Computed values

crystal; space group; method; result
Li5SbO5; C2/m; HSE06; calculated bandgap 5.07 eV
ThReB4; Cmmm; phonons alone in r²SCAN, at 300 K; electronic mean free path ℓ at room temperature calculated with r²SCAN 13.5 nm